Calculated properties

Within r2SCAN, Hf2GeSi [Amm2] is found to have a ρλ figure of merit along the worst transport axis of 28.7 ×10⁻¹⁶ Ω m².